Simulation summary

1. L12 Ni3Fe in Pm-3m, (111) surface, 4.0 Å film: PW91 DOS within ~0.2 eV of EF 1.076 states/eV per atom, largest local magnetic moment (spin contribution) 2.850 μB
2. SnGeTeSe₃, nanosheet: DFT-PBE (remark: doubtful) work function φ 5.61 eV
3. Pt₂STeSe₂ in P3m1, #156: SevenNet-0 (machine-learned potential) (remark: doubtful: it includes the strain energy of another functional's geometry) formation enthalpy -0.33 eV/atom
4. TlGaSeTe in R3m, sheet, 4 layers: rev-vdW-DF2 (remark: doubtful) work function φ 5.91 eV
5. Al₄N₃F₃ in C2, #5, (100) facet, thickness t = 4.1 Å: HSE06@PBE ionization energy 5.29 eV
6. rhombohedral LaOF in R-3m, #166, (11-20) facet, thickness t = 4.0 Å: DFT-PBEsol ionization energy 5.01 eV
7. Hf₂Nb₂Mo₂C₅ in Cm, #8, W_Mo center (site 2 of 2), 25% W substitution: DFT-PBE DOS within ~0.4 eV of EF 0.347 states/eV per atom
8. WMoSe₄ in C2/m, #12, nanosheet, 3 layers thick: PBE+D3(BJ) ionization energy 4.91 eV
9. NbP in I4₁md, #109, (110) facet, thickness t = 7.0 Å: DFT (LDA) work function φ 4.21 eV
10. TiMoAl₁₀ in R-3, #148, Sn_Al center (next to 9 Al and 3 Ti), 1 in every 40 substituted: PET-OMAD-S (machine-learned potential) energy of substitution 0.61 eV
11. InGaBi₂ in P3m1, #156: PBE+D3 (remark: doubtful) DOS within ~0.2 eV of EF 0.093 states/eV per atom
12. ScGaN₂ in P3m1, #156, (11-20) facet, thickness t = 10.2 Å: PET-OMAD-S (machine-learned potential) E_surf 1.39 J/m2